Calculated properties

LAK + Boltzmann transport with a constant relaxation time run on LaNi2Si2 [No. 139], r²SCAN geometry (remark: the same calculation in r2SCAN missed its lab check on Hall coefficients for a constant mean free path) finished: ordinary Hall coefficient R0 at 295 K in a weak field parallel to a (negative for electron-like carriers) = 1.84 ×10⁻¹⁰ m³/C, ordinary weak-field Hall coefficient at 295 K with the field along the c axis (negative for electron-like carriers) = -1.83 ×10⁻¹⁰ m³/C, orientation-averaged normal Hall coefficient at 295 K (low field, negative for n-type conduction) = 0.620 ×10⁻¹⁰ m³/C
r²SCAN + Boltzmann transport with electron-phonon scattering run on NiAs-type palladium monoantimonide (remark: this method missed its lab check on Hall coefficients for a constant mean free path) finished: ordinary Hall coefficient R0 at 295 K in a weak field parallel to a (negative for electron-like carriers) = -0.918 ×10⁻¹⁰ m³/C, ordinary weak-field Hall coefficient at 295 K with the field along the c axis (negative for electron-like carriers) = -1.82 ×10⁻¹⁰ m³/C, orientation-averaged normal Hall coefficient at 295 K (low field, negative for n-type conduction) = -1.22 ×10⁻¹⁰ m³/C, phonon-limited Hall mobility at 295 K from direction-averaged transport coefficients = 8.4 cm²/(V s)
HSE06 + Boltzmann transport with a constant relaxation time run on ScOsB2 [No. 62], relaxed using the r2SCAN functional, b the shortest axis and c the longest (remark: the same calculation in r2SCAN missed its lab check on Hall coefficients for a constant mean free path) finished: ordinary Hall coefficient R0 at 295 K in a weak field parallel to a (negative for electron-like carriers) = -31.2 ×10⁻¹⁰ m³/C, ordinary Hall effect (OHE) coefficient in a weak b-axis magnetic field at 295 K (negative for electrons) = 7.52 ×10⁻¹⁰ m³/C, ordinary weak-field Hall coefficient at 295 K with the field along the c axis (negative for electron-like carriers) = 9.45 ×10⁻¹⁰ m³/C, orientation-averaged normal Hall coefficient at 295 K (low field, negative for n-type conduction) = -4.75 ×10⁻¹⁰ m³/C
LAK + Boltzmann transport with a constant mean free path run on Sc4NCl6 [No. 55], structure optimized with r2SCAN, axes chosen so that b > a > c (remark: the same calculation in r2SCAN missed its lab check; so anisotropic that a polycrystal's value can lie far from the mean; numerically unsure, as it hardly conducts in one direction) finished: ordinary Hall coefficient R0 at 295 K in a weak field parallel to a (negative for electron-like carriers) = -18.3 ×10⁻¹⁰ m³/C, ordinary Hall effect (OHE) coefficient in a weak b-axis magnetic field at 295 K (negative for electrons) = -17.8 ×10⁻¹⁰ m³/C, ordinary weak-field Hall coefficient at 295 K with the field along the c axis (negative for electron-like carriers) = 136 ×10⁻¹⁰ m³/C, orientation-averaged normal Hall coefficient at 295 K (low field, negative for n-type conduction) = 33.2 ×10⁻¹⁰ m³/C
PBEsol + Boltzmann transport with electron-phonon scattering run on Sc2RuIn [No. 123] (remark: the same calculation in r2SCAN missed its lab check on Hall coefficients for a constant mean free path) finished: ordinary Hall coefficient R0 at 295 K in a weak field parallel to a (negative for electron-like carriers) = 2.91 ×10⁻¹⁰ m³/C, ordinary weak-field Hall coefficient at 295 K with the field along the c axis (negative for electron-like carriers) = 7.83 ×10⁻¹⁰ m³/C, orientation-averaged normal Hall coefficient at 295 K (low field, negative for n-type conduction) = 4.55 ×10⁻¹⁰ m³/C, phonon-limited Hall mobility at 295 K from direction-averaged transport coefficients = 33 cm²/(V s)
PBEsol + Boltzmann transport with a constant mean free path run on La7Pt3 [P63mc], r2SCAN structure (remark: the same calculation in r2SCAN missed its lab check; the mean Hall coefficient's sign depends on the scattering that is assumed) finished: ordinary Hall coefficient R0 at 295 K in a weak field parallel to a (negative for electron-like carriers) = 3.93 ×10⁻¹⁰ m³/C, ordinary weak-field Hall coefficient at 295 K with the field along the c axis (negative for electron-like carriers) = -12.6 ×10⁻¹⁰ m³/C, orientation-averaged normal Hall coefficient at 295 K (low field, negative for n-type conduction) = -1.57 ×10⁻¹⁰ m³/C
r²SCAN + Boltzmann transport with a constant relaxation time run on TiP-type zirconium monoarsenide [No. 194], r²SCAN geometry (remark: this method missed its lab check on Hall coefficients for a constant mean free path) finished: ordinary Hall coefficient R0 at 295 K in a weak field parallel to a (negative for electron-like carriers) = -17.5 ×10⁻¹⁰ m³/C, ordinary weak-field Hall coefficient at 295 K with the field along the c axis (negative for electron-like carriers) = -6.48 ×10⁻¹⁰ m³/C, orientation-averaged normal Hall coefficient at 295 K (low field, negative for n-type conduction) = -13.8 ×10⁻¹⁰ m³/C
PBEsol + Boltzmann transport with a constant mean free path run on SrAl2H2 [P-3m1], r2SCAN structure (remark: the same calculation in r2SCAN missed its lab check; the mean Hall coefficient's sign depends on the scattering that is assumed) finished: ordinary Hall coefficient R0 at 295 K in a weak field parallel to a (negative for electron-like carriers) = -53.0 ×10⁻¹⁰ m³/C, ordinary weak-field Hall coefficient at 295 K with the field along the c axis (negative for electron-like carriers) = 17.3 ×10⁻¹⁰ m³/C, orientation-averaged normal Hall coefficient at 295 K (low field, negative for n-type conduction) = -29.6 ×10⁻¹⁰ m³/C
PBEsol + Boltzmann transport with a constant relaxation time run on A15 V3As [Pm-3n], r2SCAN structure (remark: the same calculation in r2SCAN missed its lab check on Hall coefficients for a constant mean free path) finished: ordinary low-field Hall coefficient RH at 295 K (negative for electrons) = 4.24 ×10⁻¹⁰ m³/C
LAK + Boltzmann transport with a constant mean free path run on LiMgPdSn [No. 216], r²SCAN geometry (remark: the same calculation in r2SCAN missed its lab check) finished: ordinary low-field Hall coefficient RH at 295 K (negative for electrons) = 2.60 ×10⁻¹⁰ m³/C
PBEsol + Boltzmann transport with a constant mean free path run on Li9Al4 [No. 12], relaxed using the r2SCAN functional, b the shortest axis and a the longest (remark: the same calculation in r2SCAN missed its lab check; a component's sign depends on the scattering that is assumed) finished: orientation-averaged normal Hall coefficient at 295 K (low field, negative for n-type conduction) = -0.344 ×10⁻¹⁰ m³/C
r²SCAN + Boltzmann transport with a constant mean free path run on antiperovskite Sc3InN, r²SCAN geometry (remark: this method missed its lab check) finished: ordinary low-field Hall coefficient RH at 295 K (negative for electrons) = -3.95 ×10⁻¹⁰ m³/C
LAK + Boltzmann transport with a constant relaxation time run on Hf3Sb [No. 82], r²SCAN geometry (remark: the same calculation in r2SCAN missed its lab check on Hall coefficients for a constant mean free path; so anisotropic that a polycrystal's value can lie far from the mean) finished: ordinary Hall coefficient R0 at 295 K in a weak field parallel to a (negative for electron-like carriers) = -16.8 ×10⁻¹⁰ m³/C, ordinary weak-field Hall coefficient at 295 K with the field along the c axis (negative for electron-like carriers) = -5.93 ×10⁻¹⁰ m³/C, orientation-averaged normal Hall coefficient at 295 K (low field, negative for n-type conduction) = -13.2 ×10⁻¹⁰ m³/C
PBEsol + Boltzmann transport with a constant relaxation time run on Y2MgGe2 [P4/mbm], r2SCAN structure (remark: the same calculation in r2SCAN missed its lab check on Hall coefficients for a constant mean free path) finished: ordinary Hall coefficient R0 at 295 K in a weak field parallel to a (negative for electron-like carriers) = 0.556 ×10⁻¹⁰ m³/C, ordinary weak-field Hall coefficient at 295 K with the field along the c axis (negative for electron-like carriers) = 18.2 ×10⁻¹⁰ m³/C, orientation-averaged normal Hall coefficient at 295 K (low field, negative for n-type conduction) = 6.42 ×10⁻¹⁰ m³/C
r²SCAN + Boltzmann transport with a constant mean free path run on BaPt5 [P6/mmm], r2SCAN structure (remark: this method missed its lab check; the mean Hall coefficient's sign depends on the scattering that is assumed; may not be converged; the bands' parts of the mean Hall coefficient nearly cancel, so unequal scattering could change even its sign) finished: ordinary Hall coefficient R0 at 295 K in a weak field parallel to a (negative for electron-like carriers) = -0.994 ×10⁻¹⁰ m³/C, ordinary weak-field Hall coefficient at 295 K with the field along the c axis (negative for electron-like carriers) = 1.20 ×10⁻¹⁰ m³/C, orientation-averaged normal Hall coefficient at 295 K (low field, negative for n-type conduction) = -0.263 ×10⁻¹⁰ m³/C
LAK + Boltzmann transport with a constant relaxation time run on lanthanum nickel dicarbide [No. 38], r²SCAN geometry, a < b < c setting (remark: the same calculation in r2SCAN missed its lab check on Hall coefficients for a constant mean free path; a component's sign depends on the scattering that is assumed; so anisotropic that a polycrystal's value can lie far from the mean) finished: ordinary Hall coefficient R0 at 295 K in a weak field parallel to a (negative for electron-like carriers) = 5.46 ×10⁻¹⁰ m³/C, ordinary Hall effect (OHE) coefficient in a weak b-axis magnetic field at 295 K (negative for electrons) = -0.470 ×10⁻¹⁰ m³/C, ordinary weak-field Hall coefficient at 295 K with the field along the c axis (negative for electron-like carriers) = -0.637 ×10⁻¹⁰ m³/C, orientation-averaged normal Hall coefficient at 295 K (low field, negative for n-type conduction) = 1.45 ×10⁻¹⁰ m³/C
LAK + Boltzmann transport with a constant relaxation time run on YCu4Al8 [No. 139], r²SCAN geometry (remark: the same calculation in r2SCAN missed its lab check on Hall coefficients for a constant mean free path; a component's sign depends on the scattering that is assumed) finished: ordinary Hall coefficient R0 at 295 K in a weak field parallel to a (negative for electron-like carriers) = 4.76 ×10⁻¹⁰ m³/C, ordinary weak-field Hall coefficient at 295 K with the field along the c axis (negative for electron-like carriers) = 1.36 ×10⁻¹⁰ m³/C, orientation-averaged normal Hall coefficient at 295 K (low field, negative for n-type conduction) = 3.63 ×10⁻¹⁰ m³/C
r²SCAN with spin–orbit coupling + Boltzmann transport with a constant relaxation time run on Ba3Cd2As4 [No. 12], relaxed using the r2SCAN functional, b the shortest axis and a the longest (remark: the same calculation in r2SCAN missed its lab check on Hall coefficients for a constant mean free path; without dispersion, so weakly bound layers or chains may lie too far apart; its Fermi surface is small, so slight doping could change this greatly; it has a gap, or nearly one, in some functional, so may be no metal; a component's sign depends on the scattering that is assumed; so anisotropic that a polycrystal's value can lie far from the mean) finished: orientation-averaged normal Hall coefficient at 295 K (low field, negative for n-type conduction) = 154 ×10⁻¹⁰ m³/C
LAK + Boltzmann transport with a constant relaxation time run on TaGe2 [P6222], r2SCAN structure (remark: the same calculation in r2SCAN missed its lab check on Hall coefficients for a constant mean free path) finished: ordinary Hall coefficient R0 at 295 K in a weak field parallel to a (negative for electron-like carriers) = 0.691 ×10⁻¹⁰ m³/C, ordinary weak-field Hall coefficient at 295 K with the field along the c axis (negative for electron-like carriers) = 1.29 ×10⁻¹⁰ m³/C, orientation-averaged normal Hall coefficient at 295 K (low field, negative for n-type conduction) = 0.892 ×10⁻¹⁰ m³/C
r²SCAN + Boltzmann transport with a constant mean free path run on ReBe2 [P63/mmc], r2SCAN structure (remark: this method missed its lab check; the bands' parts of the mean Hall coefficient nearly cancel, so unequal scattering could change even its sign) finished: ordinary Hall coefficient R0 at 295 K in a weak field parallel to a (negative for electron-like carriers) = 0.392 ×10⁻¹⁰ m³/C, ordinary weak-field Hall coefficient at 295 K with the field along the c axis (negative for electron-like carriers) = -2.76 ×10⁻¹⁰ m³/C, orientation-averaged normal Hall coefficient at 295 K (low field, negative for n-type conduction) = -0.660 ×10⁻¹⁰ m³/C
r²SCAN + Boltzmann transport with a constant relaxation time run on AuTe2I [No. 51], relaxed using the r2SCAN functional, b the shortest axis and a the longest (remark: this method missed its lab check on Hall coefficients for a constant mean free path; without dispersion, so weakly bound layers or chains may lie too far apart; its Fermi surface is small, so slight doping could change this greatly; so anisotropic that a polycrystal's value can lie far from the mean) finished: ordinary Hall coefficient R0 at 295 K in a weak field parallel to a (negative for electron-like carriers) = 142 ×10⁻¹⁰ m³/C, ordinary Hall effect (OHE) coefficient in a weak b-axis magnetic field at 295 K (negative for electrons) = -545 ×10⁻¹⁰ m³/C, ordinary weak-field Hall coefficient at 295 K with the field along the c axis (negative for electron-like carriers) = -130 ×10⁻¹⁰ m³/C, orientation-averaged normal Hall coefficient at 295 K (low field, negative for n-type conduction) = -178 ×10⁻¹⁰ m³/C
r²SCAN with spin–orbit coupling + Boltzmann transport with a constant relaxation time run on Y3Ag3Ga8 [No. 71], r²SCAN geometry, a < b < c setting (remark: the same calculation in r2SCAN missed its lab check on Hall coefficients for a constant mean free path) finished: ordinary Hall coefficient R0 at 295 K in a weak field parallel to a (negative for electron-like carriers) = -15.2 ×10⁻¹⁰ m³/C, ordinary Hall effect (OHE) coefficient in a weak b-axis magnetic field at 295 K (negative for electrons) = -5.90 ×10⁻¹⁰ m³/C, ordinary weak-field Hall coefficient at 295 K with the field along the c axis (negative for electron-like carriers) = -15.1 ×10⁻¹⁰ m³/C, orientation-averaged normal Hall coefficient at 295 K (low field, negative for n-type conduction) = -12.0 ×10⁻¹⁰ m³/C
r²SCAN + Boltzmann transport with a constant relaxation time run on LuSn2 [Cmcm], r2SCAN structure, axes c < a < b (remark: this method missed its lab check on Hall coefficients for a constant mean free path; the mean Hall coefficient's sign depends on the scattering that is assumed) finished: ordinary Hall coefficient R0 at 295 K in a weak field parallel to a (negative for electron-like carriers) = -0.919 ×10⁻¹⁰ m³/C, ordinary Hall effect (OHE) coefficient in a weak b-axis magnetic field at 295 K (negative for electrons) = -1.12 ×10⁻¹⁰ m³/C, ordinary weak-field Hall coefficient at 295 K with the field along the c axis (negative for electron-like carriers) = -1.62 ×10⁻¹⁰ m³/C, orientation-averaged normal Hall coefficient at 295 K (low field, negative for n-type conduction) = -1.22 ×10⁻¹⁰ m³/C
r²SCAN + Boltzmann transport with a constant mean free path run on La3Ge3Cl2 [C2/m], r2SCAN structure, axes b < c < a (remark: this method missed its lab check; without dispersion, so weakly bound layers or chains may lie too far apart; the mean Hall coefficient's sign depends on the scattering that is assumed; so anisotropic that a polycrystal's value can lie far from the mean) finished: orientation-averaged normal Hall coefficient at 295 K (low field, negative for n-type conduction) = 5.40 ×10⁻¹⁰ m³/C